Simulation summary

gaseous GaMe2(OAc), name: (acetato)dimethylgallium by ωB97M-V//ωB97X-D3(BJ) (remark: not checked against measurements; the ion is at best metastable) -> adiabatic EA (anion rearranges during geometry optimization) -0.20 eV, vertical detachment energy of the rearranged anion 1.73 eV
iPr-dad adsorbed on Ni-terminated δ-Ni2Si(100) (axes b < a < c), iPr-dad: 1,4-diisopropyl-1,4-diazabutadiene by detailed balance with unit sticking on r²SCAN+rVV10//rev-vdW-DF2 (remark: the same calculation in rev-vdW-DF2 missed its lab check on binding energies) -> log10 k_des (s⁻¹) at 200 °C -12.6, log10 k_des (s⁻¹) at 300 °C -7.0, log10 k_des (s⁻¹) at 400 °C -3.0
clean tungsten (110) surface, MoCl5 adsorbed on a full inhibitor layer of ethanethiol (bound by EtSH → C2H5S* + ½ H2; 6.1 per nm²), less one molecule per cell,, 1.48 nm² cell, gas at 10 Pa by transition-state theory on optB88-vdW//r²SCAN+rVV10 (remark: not checked against measurements; the inhibitors move aside, over an unknown barrier; with estimated vibrations) -> log10(equilibrium coverage) of the molecularly adsorbed species at 400 °C, as a fraction of sites and with reactions neglected 0.0
the gas-phase reaction MoMeCl5 → MoCl5 + Me by PBE0-D3(BJ) -> bond dissociation energy at 298 K (as an enthalpy) 44.1 kJ/mol, reaction entropy at a temperature of 298 K and a pressure of 1 bar 160 J/(mol K)
silicon-rich hydrogenated amorphous silicon nitride (SiN:H) with 13% H (modelled as Si52N56H16), reaction Si-N + NH3 → Si-NH2 + H-N of one molecule with one Si-N bond, at one 1.71 Å bond picked as typical, with the attacked Si bonded to 1 H and 3 N, and the leaving N to 3 Si at angles of 115° and 118° to the bond by rev-vdW-DF2 on r²SCAN+rVV10 geometries (remark: barely checked against measurements; the glass is a bond-switching model; probably about 0.2 eV too low, to judge by coupled cluster on molecules; the attacked bond doesn't fully break; includes a lasting rearrangement of the glass) -> barrier height ΔE‡ relative to the infinitely separated molecule and glass 2.97 eV
perovskite LaErO3, stress-free, space group Pnma, pseudocubic axes a ≤ b ≤ c by r²SCAN+rVV10 (remark: not checked against measurements) -> average M–X–M angle between connected octahedra 140.7 °, maximum absolute deviation of the lattice angles α, β, γ from 90° 1.9 °
tetragonal BaTiO₃, C_{Ba} by HSE (remark: the perfect host is probably unstable at 0 K; a further charge may be stable) -> highest stable charge state 2 e, lowest stable charge state 0.00 e
ZrO₂:Ge (Pca2₁, Ge on 6.25% of cation sites), (111) film at -2% biaxial strain, one quasi-random Zr30Ge2O64 cell, uniform polarization reversal with the polar and spacer layers swapping roles by GGA-PBEsol (remark: not checked against measurements) -> ΔE(reversed − initial), same dopant site occupancy 0.0 meV per formula unit, P_s = ΔP/2 along the c axis 47.6 μC cm⁻²
OOH(a) → O₂(a) + H(a) on the Ir(111) facet by RPBE//rev-vdW-DF2 (remark: not checked against measurements) -> reaction energy at infinite separation of the adsorbed species -0.32 eV
gas-phase ion-pair formation e⁻ + InMe(SiH3) → In(SiH3)⁺ + CH3⁻ + e⁻ by ωB97M-V//ωB97X-D3(BJ) (remark: not checked against measurements) -> thermochemical threshold at 0 K 8.40 eV
α-quartz SiO2 (P3221), Sn on Si's site next to a vacancy of O, net spin 1 μB at charge +1 and 0 μB at charge 0 by DD-r²SCAN (remark: one charge is never the lowest (negative U); such values missed their lab check) -> Franck–Condon energy E_FC in final charge state +1, from the ground-state geometry of initial charge state 0 2.48 eV, Franck–Condon energy E_FC in final charge state 0, from the ground-state geometry of initial charge state +1 2.57 eV
Hf₀.₅Zr₀.₅O₂:Ce (Pca2₁, Ce on 18.8% of cation sites), stress-free, one quasi-random Hf13Zr13Ce6O64 cell, uniform polarization reversal through the tetragonal structure by GGA-PBEsol (remark: not checked against measurements) -> ferroelectric switching barrier 19.5 meV per formula unit, ΔE(reversed − initial), same dopant site occupancy 2.2 meV per formula unit, P_s = ΔP/2 along the c axis 44.1 μC cm⁻²
a-In-Ga-Zn-O (In:Ga:Zn = 4:2:3) containing an O_i defect, at a site where it rests at charge 0 as a peroxide ion, with O bonded to Ga at 1.96 Å, In at 2.19 Å, and O bonded to In at 2.09 Å, Zn at 2.19 Å, In at 2.64 Å by r²SCAN (remark: a learned potential made the glass; not checked against measurements, and a related check on crystals missed; a single hole may be bound too weakly; one site in one model; includes a lasting rearrangement of the glass) -> effective U of the defect 0.57 eV
Ni₆Si₂B (P6̄2m), r2SCAN structure by HSE -> Fermi velocity averaged over the Fermi surface 6.10 ×10⁵ m/s
single F-for-O substitution in an amorphous InGaZnO₄ model obtained by cooling at 3 K ps⁻¹, at an O site originally bonded to Ga at 1.84 Å, In at 2.06 Å, In at 2.12 Å by DD-PBE0 (remark: a learned potential made the glass; not checked against measurements; one site in one model) -> (+/-) defect level below the bottom of the conduction band -0.41 eV
ZrO₂ (zirconium oxide) (P4₂/nmc), F_{O} by DD-RSH-CAM (remark: this method missed its lab check) -> highest stable charge state 1 e, lowest stable charge state -1 e